First-principles data

With MS1, we obtain for NiAs-type IrSb a formation enthalpy of -0.22 eV per atom.
Calculations on ZrZnSi (P-6m2) with PET-OMAD-S (machine-learned potential) yield a formation enthalpy of -0.58 eV per atom.
Calculations on HfGe2 (Fddd) with GAM yield a formation enthalpy of -0.49 eV per atom.
With RPA@r²SCAN, we obtain for ScZrN (P-6m2) a formation enthalpy of -1.30 eV per atom.
With PBEsol, we obtain for Ca4Ta2O9 (P63/m) a formation enthalpy of -3.11 eV per atom.
Calculations on Ti3S5Se (Cm) with rVV10 yield a formation enthalpy of -1.38 eV per atom.
Calculations on MgGa2Se3Te (P1) with r²SCAN+D3(BJ)-ATM (remark: doubtful: it includes the strain energy of another functional's geometry) yield a formation enthalpy of -0.83 eV per atom.
With PBEsol, we obtain for LaPtNiSn (R3m) a formation enthalpy of -0.70 eV per atom.
With r2SCAN, we obtain for AgBiS2 (P-4m2) a formation enthalpy of -0.20 eV per atom. Experiment gives AgBiS2 (phase not stated) a formation enthalpy of -118.6 kJ/mol (298 K, EMF).
With PBEsol, we obtain for RbRhTe2 (R-3m) a formation enthalpy of -0.60 eV per atom.
Calculations on Pb2CdSnS4 (Pmm2) with HSE06 (remark: doubtful: it includes the strain energy of another functional's geometry) yield a formation enthalpy of -0.51 eV per atom.
With PBEsol, we obtain for BaAgSn (P4/nmm) a formation enthalpy of -0.49 eV per atom.